First-principles data

| crystal | system | functional | remark | binding energy (positive if bound) relative to 2 separate atoms of interstitial H 6.2 Å into the orthorhombic Hf0.5Zr0.5O2 (Fermi level at mid-gap of orthorhombic Hf0.5Zr0.5O2) [eV] | binding energy (positive if bound) relative to 2 separate atoms of interstitial H 6.2 Å into the orthorhombic Hf0.5Zr0.5O2 (Fermi level at the CBM of orthorhombic Hf0.5Zr0.5O2) [eV] |
|---|---|---|---|---|---|
| V_O–2H complex near the o-Hf<sub>0.5</sub>Zr<sub>0.5</sub>O<sub>2</sub>(100)/a-SiO<sub>2</sub> interface | 5.9 Å into the orthorhombic Hf0.5Zr0.5O2 from interface 1 | r2SCAN | one site in one model; not checked against measurements | 0.92 | 0.76 |